DFT results

Pb6SSe3Te2 (No. 99), neutral S on the Se site (site 3 of 3), calculated in a cell of 24 atoms by r2SCAN => calculated widest gap near the Fermi level 0.774 eV, calculated gap between filled and empty levels 0.774 eV
Ge6SSeTe4 (No. 1), substitutional As impurity at the Se site, sublattice concentration 1/4 by PBEsol => calculated widest gap near the Fermi level 0.247 eV, calculated gap between filled and empty levels 0.000 eV
Fr2ZnSe2 (Ibam), neutral Se vacancy, 30-atom cell by PBEsol => calculated widest gap near the Fermi level 1.175 eV, calculated gap between filled and empty levels 1.175 eV
Zn3Be3SeTe5 (No. 156), substitutional B impurity at the Be site (site 1 of 3), sublattice concentration 1/9 by HSE06 => calculated widest gap near the Fermi level 1.208 eV, calculated gap between filled and empty levels 0.000 eV, net spin moment of the cell 0.999 μB, largest spin moment on one atom 0.184 μB
BiCdS2Cl (No. 12), substitutional I impurity at the Cl site, sublattice concentration 1/6 by GW (G0W0 from r2SCAN) => calculated widest gap near the Fermi level 2.738 eV, calculated gap between filled and empty levels 2.738 eV
Zn4HgMgTe6 (No. 8), neutral native Hg interstitial, calculated in a cell of 36 atoms by DD-r2SCANH (remark: doubtful: the step to a band edge, which was taken from another method's bands, may not hold here) => calculated widest gap near the Fermi level 1.739 eV, calculated gap between filled and empty levels 1.739 eV
AlGa2InSb4 (No. 121) by HSE06 => calculated widest gap near the Fermi level 0.878 eV, calculated gap between filled and empty levels 0.878 eV
PbSrTeO6 (No. 149), neutral native O interstitial, calculated in a cell of 27 atoms by GW (G0W0 from PBEsol) => calculated widest gap near the Fermi level 2.812 eV, calculated gap between filled and empty levels 2.812 eV
Hg2CdS3 (No. 5), substitutional Ga impurity at the Hg site, sublattice concentration 1/8 by HSE06+D3(BJ) => calculated widest gap near the Fermi level 1.272 eV, calculated gap between filled and empty levels 0.000 eV
In2Ag2GeO6 (No. 12), neutral O vacancy (4-fold site), calculated in a cell of 33 atoms by LDA => calculated widest gap near the Fermi level 1.092 eV, calculated gap between filled and empty levels 1.092 eV
TiCu2Ag2S4 (No. 121), substitutional Sc impurity at the Ti site, sublattice concentration 1/4 by HSE06 (remark: doubtful: a missing or small moment may come from starting with too little spin, or none) => calculated widest gap near the Fermi level 2.496 eV, calculated gap between filled and empty levels 0.000 eV
barium tungstate (No. 15) by HSE06@PBE => calculated widest gap near the Fermi level 6.477 eV, calculated gap between filled and empty levels 6.477 eV